Calculated properties

H_i near the SiO₂/4H-SiC(112̄0) interface, amorphous SiO₂ layer, 0.1 Å away from interface 1, bonded to 1 carbon when the charge is +1 and to 2 silicon when it is -1 | HSE06 (remark: one site in one model; this method missed its lab check) | isotropic Si-29 hyperfine coupling constant of the atom with the largest spin density, charge state 0: -1195.9 MHz